{"compound": "Ta10Ge3Si3", "space_group": "Fmm2", "system": "+0.8% uniaxial strain along [100]", "method": "DFT-PBE", "volume [Å³/atom]": 16.5}
{"compound": "HgZnSe2", "space_group": "R3m", "method": "SevenNet-l3i5+D3(BJ) (machine-learned potential)", "formation energy [eV/atom]": -0.39}